Calculated properties

Q: What does LAK on r²SCAN geometries give for an O atom (bonded to 3 Ga; 3.19 Å from the defect) at an O vacancy holding one H (charge -1; as H on metal; the missing O was bonded to 3 Ga; nearest metals Ga at 1.6 Å, Ga at 1.7 Å, Ga at 2.2 Å, Zn at 3.3 Å and Ga at 3.5 Å) in Ga-Zn-O in the amorphous phase (Ga:Zn at. ratio 2:1) (remark: such values missed their lab check; a learned potential made the glass; metals trap two of the electrons)?
A: The C_Q (e²qQ/h) of ¹⁷O is 5.13 MHz.

Task: estimate the TASK result for oxygen vacancy (V_O) in the vicinity of the Al₂SiO₅/GaN(0001) interface (3.3 Å into a-Al₂SiO₅, interface 1 = Ga-face (0001) GaN in contact with Al₂SiO₅, site bonded to 2 Al + 1 Si) (remark: one site in one model; includes a wider rearrangement of the stack; not converged with the cell's size; a lower structure may be missing; the same calculation in HSE06 missed its lab check).
Answer: U_eff = E(q+1) + E(q−1) − 2E(q) at q = +1 -2.96 eV

Task: estimate the binary-encounter-Bethe (BEB) theory on G0W0 levels//ωB97X-D3(BJ) result for gaseous MgS (name: magnesium monosulfide) (remark: not checked against measurements).
Answer: energy of the electron-impact ionisation cross-section maximum 42 eV

Q: What does DD-PBE0 on HSE06 geometries give for Be on Al's site next to Ca on Al's site in wurtzite AlN [P63mc] (charge -1, spin 1/2, about C1 symmetry, nucleus: Al with 4 N at 1.88 to 1.90 Å, 4.35 Å from the atom with the most spin)?
A: The ²⁷Al quadrupolar coupling constant is 1.93 MHz and the net unpaired spin inside the atomic Voronoi polyhedron is 0.010 electrons.

Task: estimate the DD-PBE0 on HSE06 geometries result for nitrogen on the oxygen site paired with chlorine on the oxygen site in baddeleyite (ZrO₂) (charge +1, spin 1/2, on the O site with 3 Zr at a mean 2.09 Å and the O site with 3 Zr at a mean 2.09 Å, about C1 symmetry, nucleus: Zr with 5 O at 2.04 to 2.24 Å, 1 N at 2.16 Å and 1 Cl at 2.63 Å, 2.16 Å from the atom with the most spin) (remark: this charge is never the stable one; the isotropic part lacks core polarization).
Answer: axial hyperfine parameter b of ⁹¹Zr (defined by A∥ = a + 2b) -0.75 MHz

Q: What does harmonic transition-state theory on RPBE//rev-vdW-DF2 give for the reaction Mo((CH3)3CN)2Cl2* → Mo((CH3)3CN)2Cl* + Cl* on Mo(110) precovered with 6.8 Cl per nm² (slab cell with a surface area of 1.75 nm²) (remark: an earlier saddle may be higher; may be too fast, as any rise to the separated fragments isn't counted)?
A: The log10 of the reactive sticking probability at 300 °C, assuming no blocking by the layer is -26.7.

Task: estimate the RPBE ΔSCF on r²SCAN+rVV10 geometries result for an S atom (bonded to H and C, and to 2 Co of the surface) of intact adsorbed PhSH on uncovered (0001) face of cobalt (at a coverage of 1.19/nm²) (remark: not checked against measurements; at best metastable, as a reacted form is lower).
Answer: core-level S 2p3/2 binding-energy shift (relative to S bonded to H and C in gaseous PhSH, after adding the adsorbate-free surface's work function) -0.63 eV

Q: What does ωB97M-V//r²SCAN+rVV10 give for the reaction SiH2Cl2(g) + H* → SiH2Cl* + HCl(g) (exchange with a surface group; the molecule's Cl atom bonds to the surface group's H atom, and the rest of the molecule stays on the surface) at a surface N atom on GaN(000-1) with adsorbed H (H-covered to 0.75 monolayer, 1.05 nm² periodic surface cell) (remark: not checked against measurements; the products lie above the transition state; the saddle covers only part of the step)?
A: The Ea from the adsorbed state is 0.06 eV, the ΔETS with reactants at infinite separation as reference is -1.68 eV and the overall activation energy, largest rise from any state to a later one, with desorption included is 1.94 eV.